{"compound": "orthorhombic La2TeSO2", "space_group": "Aem2", "system": "2/2 superlattice", "method": "SevenNet-l3i5 (machine-learned potential)", "bulk modulus K [GPa]": 69}
{"compound": "monoclinic HgCdO2", "space_group": "P21/c", "system": "2/2 superlattice", "method": "r2SCAN+D3(BJ)", "optical absorption threshold at 10 per micron [eV]": 2.086, "reflectance at 589 nm [%]": 21.63, "index of refraction at 589 nm": 2.642, "imaginary part of the refractive index at 589 nm": 0.470, "index of refraction at 193 nm": 1.727, "imaginary part of the refractive index at 193 nm": 1.124}
{"compound": "monoclinic In2Zn2As2SeS", "space_group": "Pm", "system": "2/2 superlattice", "method": "DFT-HSE06", "cell volume per atom [A^3/atom]": 25.3}
{"compound": "tetragonal Ga2BeTe4", "space_group": "I-4", "method": "PET-OMat-S+D3(BJ) (machine-learned potential)", "C44 [GPa]": 34.11, "largest normal-mode wavenumber at the simulation cell's Brillouin-zone center [cm-1]": 472.0, "Poisson's ratio (Voigt–Reuss–Hill average)": 0.225, "polycrystalline longitudinal sound velocity [km s⁻¹]": 3.635, "S-wave velocity of the polycrystalline material [km s⁻¹]": 2.165, "Debye characteristic temperature from elastic data [K]": 235.4}